First-principles data

## strontium nitride Sr$_{2}$N in R$\bar{3}$m, No. 166
PBEsol results
unit-cell parameter a: 3.790 Å
cell parameter along the c axis: 20.67 Å
crystal density: 3.666 g/cm3
average nearest-neighbor distance ⟨d$_{NN}$⟩: 2.576 Å
shortest interatomic distance d$_{min}$: 2.576 Å
observed: a = 3.857, c = 20.696 Å (anti-CdCl2 type, neutron powder diffraction), density 3.547 g/cm³ (X-ray)

## yttrium scandium oxide YScO$_{3}$ in P2$_{1}$/m, No. 11, (010) surface, 7.5 Å thick
r²SCAN results
calculated E$_{g}$: 3.8 eV
observed: YScO3 (phase not stated): band gap 5.8 eV (film, co-sputtered on Ge)

## α-LiSiNO, neutral point defect $\mathrm{O_{i}}$, 32-site supercell
r²SCAN results
calculated largest spacing between adjacent energy levels near the Fermi level: 5.142 eV
calculated gap between the highest occupied and lowest unoccupied levels: 5.142 eV

## intermetallic NiCu$_{2}$Al (110) surface in F$\bar{4}$3m, No. 216, 8.1 Å thick
EAM (force field) results
γ$_{surf}$: 1.4 J/m²

## osmium ruthenium iron carbide OsRuFe$_{6}$C$_{8}$ in R3, No. 146
PET-OMat-S (machine-learned potential) results
incompressibility: 205 GPa

## ZrNi2 in Fd-3m, neutral Ni-on-Zr antisite, 24-atom cell, Ni-rich
r²SCAN results
remark: doubtful: it includes the strain energy of another functional's geometry
formation enthalpy: -1.4 eV

## orthorhombic Bi$_{2}$Se$_{3}$, 2D sheet, number of layers: 2
HSE06@PBE results
VBM depth below vacuum: 5.6 eV

## niobium phosphide NbP in I4$_{1}$md, No. 109, (110) surface, 8.2 Å thick
PBE results
electron affinity: 3.7 eV